First-principles data

At the ωB97X-D3(BJ) level, gaseous Fe(CO)3(thf)⁻ (doublet, anion of: tricarbonyl(tetrahydrofuran)iron) shows a centre-to-ligand Fe–C distance of 1.771 Å, a centre-to-ligand Fe–O distance of 2.176 Å, a smallest C–Fe–C bond angle of 99 degrees, a widest angle at iron between two Fe–C bonds of 120 degrees, a smallest ∠(C–Fe–O) of 109 degrees and a maximum C-Fe-O angle of 113 degrees.